r²SCAN+rVV10 with HSE06 band edges gives K3P(10-10) covered by hexagonal GaN(11-20) a hole barrier from the film into the substrate of -1.91 eV and an electron barrier from the substrate into the film of 0.413 eV.